DFT results

crystal  space group  theory  remark  result
LiLa4CuO8  Cmmm, No. 65  r²SCAN + SOC  -  spin-splitting energy ΔE (VB) 0.00 meV; k-linear spin-splitting coefficient of the valence band 0.00 eV Å; conduction-band spin splitting 0.00 meV; spin-splitting parameter α of the conduction band 0.00 eV Å
Pt6Cu5Sn  Cmmm, No. 65  DFT-r2SCAN  -  DOS at the Fermi level 0.42 per eV per atom
TmVO3  Pnma  DFT-HSE06  4f levels left out  calculated minimum direct band gap 2.93 eV
Sc7Ru3  C2/m, No. 12  DFT-r2SCAN  -  unscreened free-carrier plasma energy ħω_p 2.31 eV; minimum unscreened plasma energy over polarizations 2.04 eV; lowest plasmon energy ħω_pl 11.85 eV; percentage of solar radiation absorbed by an opaque slab 43 %; fraction of daylight transmitted by a 10-nm-thick film 18 %; width of the hyperbolic frequency range 0.00 eV
Tl5NpS4  C2/m, No. 12  r²SCAN+rVV10  -  DOS at the Fermi level 0.19 per eV per atom
Zr12TiIn3  P4/mmm, No. 123  DFT-r2SCAN  -  zirconium 4d occupation number per atom 3.1; E_F-referenced center of mass of the occupied Zr 4d partial DOS -1.42 eV; titanium 3d occupation number per atom 2.7; E_F-referenced center of mass of the occupied Ti 3d partial DOS -1.14 eV; indium 5s occupation number per atom 1.1; E_F-referenced center of mass of the occupied In 5s partial DOS -6.29 eV
SrPdCu  P-6m2  DFT-r2SCAN  -  average Bader volume of Sr 19.2 Å³; average Bader volume of Pd 27.8 Å³; average Bader volume of Cu 20.8 Å³
YbPdP  I4_1md, No. 109  DFT-r2SCAN  -  minimum Pd–P interatomic distance 2.35 Å; minimum Yb–P interatomic distance 3.04 Å